Computed values

- MgY2SiO6 [I4/m, tetragonal]: r2SCAN+D3(BJ)-ATM average ε∞ 4.006, directionally averaged long-wavelength refractive index 2.002, birefringence (ne − no) 0.098
- InGa2B2As5 [R3m, rhombohedral]: HSE06 hybrid DFT (remark: doubtful: the gap is so narrow that the bands may be inverted) effective mass of electrons 0.08 mₑ
- Ca4SbAs [P4/mmm, tetragonal]: HSE06 hybrid DFT DOS within ~0.2 eV of EF 0.363 states/eV per atom, G_Hill 23.63 GPa, Hill Young's modulus EH 59.06 GPa, second-order elastic constant C11 69.16 GPa, second-order elastic constant C12 34.62 GPa, second-order elastic constant C13 14.27 GPa
- CsLiSeO4 [F-43m]: MN15-L effective mass of electrons 0.94 mₑ